First-principles data

Sc2Ir5SiB2 in P4/mbm was studied in DFT-r2SCAN, where its bare Drude plasma energy equals 3.32 eV, its smallest principal value of unscreened ħω_p equals 1.96 eV, its lowest-energy plasmon equals 23.03 eV, its solar absorptance α_s (opaque) equals 50 %, its daylight transmittance of a 10 nm film equals 22 % and its spectral extent of optical hyperbolicity equals 0.21 eV. Rb2PbI2Br2 in I4/mmm was studied in r2SCAN+rVV10, where its EFG tensor eigenvalue V_zz for Rb equals -1.02 ×10²¹ V/m², its Rb quadrupolar asymmetry parameter η_Q equals 0.00, its modulus of the rubidium nuclear quadrupole coupling e²Qq/h equals 3.30 MHz, its frequency of the uppermost Rb NQR line equals 1.65 MHz, its EFG tensor eigenvalue V_zz for Pb equals -9.50 ×10²¹ V/m² and its Pb quadrupolar asymmetry parameter η_Q equals 0.00. Within DFT-r2SCAN, TiVCu4Zn2 in P4/mmm is found to have a total magnetic moment per atom of 0.00 Bohr magnetons per atom. SnSeS in Pmn2_1 was studied in r2SCAN+rVV10, where its effective mass of holes in the a direction equals 0.21 mₑ, its c-axis hole effective mass equals 1.6 mₑ and its b-axis hole mass m_h,b equals 15 mₑ. C15H12BrNO in P2_1 was studied in DFT-HSE06, where its calculated min. direct gap equals 2.62 eV and its calculated E_gap with SO coupling equals 2.62 eV. Within r2SCAN+rVV10, C10H28Cl2N2O2S2 in P-1 is found to have a m_e* (DOS) of 3.0 mₑ, an effective density of states for electrons at T = 300 K of 1.3e+20 cm^-3, an energy separation between the two lowest conduction bands of 0.44 eV, an effective mass of a hole (m*_h) of 5.0 mₑ, a DOS effective mass m*_DOS (holes) of 6.1 mₑ and an effective density of states at the valence band edge at 300 K of 3.8e+20 cm^-3. Within DFT-r2SCAN, Ni2IrGe in P4/mmm is found to have a formation energy from the elements of -0.18 eV per atom. rhombohedral BaBiO3 in R-3 was studied in GW (G0W0@r2SCAN), where its calculated min. direct gap equals 1.83 eV, its Z factor at the valence band edge equals 0.73, its QP renormalization factor Z_CBM equals 0.76, its calculated E_gap with SO coupling equals 0.73 eV and its calculated minimum direct band gap with spin-orbit coupling equals 1.78 eV.